{"compound": "BaAgCuSeS", "space_group": "C2/m", "method": "r2SCAN", "remark": "doubtful: the cell and its end members may not have kept one structure", "energy of mixing from BaAgCuSe2 and BaAgCuS2 in the Cmme structure [meV/atom]": 7.508}